- diamond cubic Si [Fd-3m], Rh on Si's site, neutral, 1 unpaired electron, 1e20 defects/cm³: HSE06 (partly with r2SCAN force constants) + T-matrix and Boltzmann transport (remark: the same calculation in r2SCAN missed its lab check; leaves out scattering by the defect's spin or reorientation; rough, as its electronic state depends on the k-points) mean phonon-defect scattering rate at 1 THz (mass perturbation only) 0.21 ns⁻¹, mean phonon-defect scattering rate at 1.5 THz (mass perturbation only) 1.4 ns⁻¹, mean phonon-defect scattering rate at 2 THz (mass perturbation only) 6.9 ns⁻¹, mean phonon-defect scattering rate at 3 THz (mass perturbation only) 210 ns⁻¹, mean phonon-defect scattering rate at 4 THz (mass perturbation only) 92 ns⁻¹, mean phonon-defect scattering rate at 6 THz (mass perturbation only) 55 ns⁻¹
- the reaction cyclo[C(CO)CHCHCHCH]* → cyclo[C(CO)CCHCHCH]* + H* on Pt(111): rev-vdW-DF2 (remark: this method missed its lab check) E_a from the adsorbed reactant 1.33 eV, TS energy vs. gas-phase reactant -1.87 eV
- AlN, vanadium-for-aluminum substitution, total spin moment of 2 μB in the 0 charge state and 3 μB in the -1 charge state: HISS + one-dimensional multiphonon theory with HSE06 coupling (remark: from an extrapolated curve; other routes probably dominate; such values missed their lab check badly, and real capture can be far faster) direct MPE electron capture cross section at room temperature (initial charge 0) 3.6e-19 cm²
- cubic ordered In0.25Al0.75P [#215], point defect F_P, atomically ordered alloy, growth limit most favourable to defect formation, fluorine and phosphorus chemical potentials of -4.92 and -0.76 eV, respectively, measured from the elements: r2SCAN with HSE06 band edges (remark: not checked against measurements) formation energy at the VBM for charge state +2 0.86 eV, formation energy at the VBM for charge state +1 1.88 eV, formation energy at the VBM for charge state 0 2.65 eV, formation energy for E_F in the middle of the band gap 2.65 eV